Simulation summary

At the SevenNet-l3i5 (machine-learned potential) level, Pd₈AuZn₂ (space group #12) shows a lowest optical phonon at the zone centre (negative if imaginary) of 68.27 cm⁻¹.